Sc3In2Al3N8 (space group Cm), ordered Cm structure with 67% unlike-atom pairs; revPBE (remark: doubtful); mean electron mass: 1.24 m_e
InAu7O4 (space group C2/m); PBEsol (remark: doubtful); mean electron mass: 0.38 m_e
Pt3CdO6 (space group Cmmm), constrained to the Pt3ZnO6 lattice; PBEsol (remark: doubtful); mean electron mass: 1.55 m_e
InGa4N5 (space group I-4); LDA; mean electron mass: 0.13 m_e
Sc3InN4 (space group R-3m), uniaxial [0001] strain of -4.5%, laterally clamped; PBEsol; mean electron mass: 0.42 m_e
PbCdTe2 (space group P3m1); r²SCAN+rVV10; mean electron mass: 0.33 m_e
InGa7Se8 (space group P3m1), +2.4% shear strain between [1-100] and [0001]; RPBE+D3; mean electron mass: 0.13 m_e
Mg2ZnO3 (space group P-3m1), +2.4% biaxial strain in the (0001) plane, other dimensions held; PBE; mean electron mass: 0.31 m_e
AlB3N4 (space group Imm2); PBE+D3(BJ); mean electron mass: 0.68 m_e
GaAlN2 (space group P3m1), -1.5% biaxial strain in the (0001) plane, other dimensions held; PBE; mean electron mass: 0.27 m_e
BaFe2ZrO6 (space group R3); PBE (remark: doubtful); mean electron mass: 6.46 m_e
CdTeO4 (space group F-43m), P = 1.5 GPa; r²SCAN; mean electron mass: 0.35 m_e